DFT results

[hybrid DFT (HSE06)] monoclinic Ga2O3, Sr_Ga, charge +2, spin 3/2, on the Ga site with 6 O at a mean 2.00 Å, about Cs symmetry (remark: a lower, rearranged state exists; a state with opposed spins is lower; the ground state is unsure): net spin on all the Ga atoms = -0.05 electrons, net spin on all the O atoms = 3.04 electrons, net spin on all the Sr atoms = 0.02 electrons